Computed values

Calculations on FeCo2AlC (P4/mmm) (+2% biaxial strain in the (100) plane, other dimensions held) with DFT-PBEsol (remark: without LO-TO splitting) yield a top optical phonon of 700 cm-1.